- intermediate of the gas-phase ligand exchange Nb(CH3O)5 + SiH3N(CH3)2 → Nb(N(CH3)2)(CH3O)4 + SiH3OCH3, singlet state, after bond formation but before bond cleavage: ωB97X-D3(BJ) Si-O distance (bond that the reaction forms) 1.94 Å, Si-O Mayer bond order (bond that the reaction forms) 0.48
- third intermediate along the hydrolysis pathway of SiO2 in water, modeled as Si-O bond cleavage in the Si(OH)2F-OSiH3 cluster, 6 further explicit waters, in pure water, associative path; at this point: adduct: B3LYP-D4/C-PCM Si-O distance (bond to the leaving group) 1.917 Å
- intermediate in the aqueous cleavage of the Si-O bond of Si((CH2)3NH2)(OH)2-OSiH3 (a cluster model of a low-k film or a silane's monolayer) by water (helped by H3PO4), 3 further explicit waters, etchant at 1 mol/L, associative path; at this point: adduct: B3LYP-D4/C-PCM Si-O distance (bond to the leaving group) 1.773 Å
- first transition state in the aqueous cleavage of the Si-O bond of Si(OH)3-OC2H5 (a cluster model of deposited SiO2) by HF, 3 further explicit waters, etchant at 1 mol/L, associative path; at this point: Si-F forms: B3LYP-D4/C-PCM Si-O distance (bond to the leaving group) 1.667 Å, magnitude of the imaginary frequency 181 cm-1, Si-F distance (forming bond) 2.189 Å, angle between the forming bond and the bond to the leaving group 178 degrees
- fourth transition state in the aqueous cleavage of the Si-O bond of Si(OSi(OH)3)F2-OSi(OH)3 (a cluster model of SiO2) by acid hydrolysis with H3O⁺, 3 further explicit waters, etchant at 1 mol/L, associative path; at this point: Si-O breaks: B3LYP-D4/C-PCM Si-O distance (bond to the leaving group) 2.231 Å, magnitude of the imaginary frequency 148 cm-1
- second intermediate in the aqueous cleavage of the Si-O bond of Si(NH2)(OH)2-OSiH3 (a cluster model of silicon oxynitride) by HF2⁻ with NH4⁺, 3 further explicit waters, etchant at 1 mol/L, its parts already together, associative path; at this point: adduct: B3LYP-D4/C-PCM Si-O distance (bond to the leaving group) 1.766 Å